Calculated properties

the gas-phase dissociative electron attachment e⁻ + RhCp(vtms)(CO) → RhCp(CO)⁻ + SiMe3(vinyl) (vtms: vinyltrimethylsilane) was studied in ωB97M-V//ωB97X-D3(BJ) (remark: not checked against measurements), where its thermochemical threshold energy at 0 K equals 0.53 eV. Within B2GP-PLYP-D3(BJ)//ωB97X-D3(BJ), the gas-phase ion-pair formation e⁻ + RhCp(CO)(thf) → Rh(CO)(thf)⁺ + Cp⁻ + e⁻ (thf: tetrahydrofuran) (remark: not checked against measurements; a ground state's spin is unsure) is found to have a thermochemical threshold energy at 0 K of 8.10 eV. the gas-phase dissociative ionization e⁻ + Ru(CO)4(py) → Ru(CO)3(py) + CO⁺ + 2 e⁻ (py: pyridine) was studied in B2GP-PLYP-D3(BJ)//ωB97X-D3(BJ) (remark: not checked against measurements), where its thermochemical threshold energy at 0 K equals 15.19 eV. Within PBE0-D3(BJ)//ωB97X-D3(BJ), the gas-phase dissociative ionization e⁻ + La(OH)(OiPr)2 → La(OH)(OiPr)⁺ + OiPr + 2 e⁻ (remark: not checked against measurements) is found to have a thermochemical threshold energy at 0 K of 9.32 eV. Within CCSD(T)//ωB97X-D3(BJ), the gas-phase dissociative ionization e⁻ + HfF2(NMe2) → HfF2 + NMe2⁺ (rearranged) + 2 e⁻ (remark: not checked against measurements; the spin-orbit correction may lower a closed shell slightly too much) is found to have a thermochemical threshold energy at 0 K of 9.55 eV. Within PBE0-D3(BJ)//ωB97X-D3(BJ), the gas-phase dissociative ionization e⁻ + Ga(NH2)(NHtBu)2 → Ga(NHtBu)2⁺ + NH2 + 2 e⁻ (remark: not checked against measurements) is found to have a thermochemical threshold energy at 0 K of 9.42 eV. Within PBE0-D3(BJ)//ωB97X-D3(BJ), the gas-phase dissociative electron attachment e⁻ + Y(NMe2)3 → Y(NMe2)2 + NMe2⁻ (remark: not checked against measurements) is found to have a thermochemical threshold energy at 0 K of 2.94 eV. the gas-phase dissociative electron attachment e⁻ + ScCl2(NHtBu) → ScCl2 + NHtBu⁻ was studied in B2GP-PLYP-D3(BJ)//ωB97X-D3(BJ) (remark: not checked against measurements), where its thermochemical threshold energy at 0 K equals 3.68 eV. Within B2GP-PLYP-D3(BJ)//ωB97X-D3(BJ), the gas-phase dissociative ionization e⁻ + BMe2(dmp) → BMe(dmp)⁺ + CH3 + 2 e⁻ (dmp: 3-dimethylaminopropyl) (remark: not checked against measurements) is found to have a thermochemical threshold energy at 0 K of 8.00 eV. the gas-phase dissociative ionization e⁻ + S(OtBu)2 → S(OtBu) + OtBu⁺ (rearranged) + 2 e⁻ was studied in PBE0-D3(BJ)//ωB97X-D3(BJ) (remark: not checked against measurements), where its thermochemical threshold energy at 0 K equals 8.54 eV. Within B2GP-PLYP-D3(BJ)//ωB97X-D3(BJ), the gas-phase dissociative ionization e⁻ + WCl5(NHtBu) → WCl5 + NHtBu⁺ (rearranged) + 2 e⁻ (remark: not checked against measurements) is found to have a thermochemical threshold energy at 0 K of 7.47 eV. Within PBE0-D3(BJ)//ωB97X-D3(BJ), the gas-phase ion-pair formation e⁻ + SnH3(NMe2) → SnH3⁻ + NMe2⁺ (rearranged) + e⁻ (remark: not checked against measurements) is found to have a thermochemical threshold energy at 0 K of 6.45 eV. Within CCSD(T)//ωB97X-D3(BJ), dissociative electron attachment to gas-phase GeCl<sub>3</sub>(O<sub>2</sub>CH) producing GeCl<sub>3</sub>⁻ and O<sub>2</sub>CH (remark: not checked against measurements) is found to have a thermochemical threshold energy at 0 K of 0.21 eV. the gas-phase dissociative ionization e⁻ + LaH(iPr)2 → La(iPr)2 + H⁺ + 2 e⁻ was studied in ωB97M-V//ωB97X-D3(BJ) (remark: not checked against measurements), where its thermochemical threshold energy at 0 K equals 16.54 eV. the gas-phase dissociative electron attachment e⁻ + Cu(OH)(iPr-amd) → Cu(iPr-amd) + OH⁻ (iPr-amd: N,N'-diisopropylacetamidinato) was studied in PBE0-D3(BJ)//ωB97X-D3(BJ) (remark: not checked against measurements), where its thermochemical threshold energy at 0 K equals 1.70 eV. Within ωB97M-V//ωB97X-D3(BJ), the gas-phase dissociative ionization e⁻ + CoCp(CO)(CNMe) → Co(CO)(CNMe)⁺ + Cp + 2 e⁻ (CNMe: methyl isocyanide) (remark: not checked against measurements) is found to have a thermochemical threshold energy at 0 K of 8.78 eV. the gas-phase dissociative electron attachment e⁻ + TeMe(NiPr2) → TeMe⁻ + NiPr2 was studied in r²SCAN-D4//ωB97X-D3(BJ) (remark: not checked against measurements), where its thermochemical threshold energy at 0 K equals -0.16 eV. Within r²SCAN-D4//ωB97X-D3(BJ), the gas-phase dissociative ionization e⁻ + Pd(NH2)(acac) → Pd(acac) + NH2⁺ + 2 e⁻ (acac: acetylacetonato) (remark: not checked against measurements) is found to have a thermochemical threshold energy at 0 K of 13.43 eV. the gas-phase dissociative electron attachment e⁻ + La(NH2)(OiPr)2 → La(OiPr)2⁻ + NH2 was studied in ωB97M-V//ωB97X-D3(BJ) (remark: not checked against measurements), where its thermochemical threshold energy at 0 K equals 3.26 eV. the ligand-cation channel of electron-impact ionization of Pt(OH)(Me-amd) vapor, giving rearranged Me-amd⁺, neutral Pt(OH) and 2 e⁻ (Me-amd: N,N'-dimethylacetamidinato) was studied in B2GP-PLYP-D3(BJ)//ωB97X-D3(BJ) (remark: not checked against measurements), where its thermochemical threshold energy at 0 K equals 12.23 eV. the gas-phase dissociative ionization e⁻ + NiMe2(cod) → NiMe2 + cod⁺ + 2 e⁻ (cod: 1,5-cyclooctadiene) was studied in B2GP-PLYP-D3(BJ)//ωB97X-D3(BJ) (remark: not checked against measurements; a ground state's spin is unsure), where its thermochemical threshold energy at 0 K equals 10.93 eV. the gas-phase dissociative ionization e⁻ + Ti(vinyl)(NMe2)3 → Ti(vinyl)(NMe2)2 + NMe2⁺ (rearranged) + 2 e⁻ was studied in B2GP-PLYP-D3(BJ)//ωB97X-D3(BJ) (remark: not checked against measurements), where its thermochemical threshold energy at 0 K equals 9.44 eV. the gas-phase ion-pair formation e⁻ + SnH3(hmds) → SnH2(hmds)⁺ + H⁻ + e⁻ (hmds: bis(trimethylsilyl)amido) was studied in B2GP-PLYP-D3(BJ)//ωB97X-D3(BJ) (remark: not checked against measurements), where its thermochemical threshold energy at 0 K equals 9.04 eV. the gas-phase dissociative electron attachment e⁻ + Co(tBu-dad)2 → Co(tBu-dad) + tBu-dad⁻ (tBu-dad: 1,4-di-tert-butyl-1,4-diazabutadiene) was studied in B2GP-PLYP-D3(BJ)//ωB97X-D3(BJ) (remark: not checked against measurements; a ground state's spin is unsure), where its thermochemical threshold energy at 0 K equals 2.91 eV. the gas-phase dissociative electron attachment e⁻ + YCl3(OMe2) → YCl3⁻ + Me2O was studied in CCSD(T)//ωB97X-D3(BJ) (remark: not checked against measurements), where its thermochemical threshold energy at 0 K equals -0.06 eV. the gas-phase dissociative ionization e⁻ + Nb(SiMe3)Cl4 → Nb(SiMe3)Cl3⁺ + Cl + 2 e⁻ was studied in r²SCAN-D4//ωB97X-D3(BJ) (remark: not checked against measurements; a ground state's spin is unsure), where its thermochemical threshold energy at 0 K equals 10.53 eV. the gas-phase dissociative electron attachment e⁻ + BPhCl2 → BCl2 + Ph⁻ was studied in ωB97M-V//ωB97X-D3(BJ) (remark: not checked against measurements), where its thermochemical threshold energy at 0 K equals 4.06 eV. Within PBE0-D3(BJ)//ωB97X-D3(BJ), the gas-phase dissociative electron attachment e⁻ + Rh(iPr-amd)(C2H4) → Rh(C2H4) + iPr-amd⁻ (iPr-amd: N,N'-diisopropylacetamidinato) (remark: not checked against measurements) is found to have a thermochemical threshold energy at 0 K of 1.33 eV. Within ωB97M-V//ωB97X-D3(BJ), the gas-phase dissociative electron attachment e⁻ + GeH3(hmds) → GeH2(hmds)⁻ + H (hmds: bis(trimethylsilyl)amido) (remark: not checked against measurements) is found to have a thermochemical threshold energy at 0 K of 1.46 eV. the gas-phase dissociative ionization e⁻ + Y(NMe2)2(OH) → Y(NMe2)(OH)⁺ + NMe2 + 2 e⁻ was studied in r²SCAN-D4//ωB97X-D3(BJ) (remark: not checked against measurements), where its thermochemical threshold energy at 0 K equals 8.54 eV. the gas-phase ion-pair formation e⁻ + NbF5(PMe3) → NbF4(PMe3)⁺ + F⁻ + e⁻ was studied in r²SCAN-D4//ωB97X-D3(BJ) (remark: not checked against measurements), where its thermochemical threshold energy at 0 K equals 8.66 eV. the gas-phase dissociative ionization e⁻ + AsPhCl2 → AsCl2 + Ph⁺ + 2 e⁻ was studied in CCSD(T)//ωB97X-D3(BJ) (remark: not checked against measurements), where its thermochemical threshold energy at 0 K equals 11.39 eV.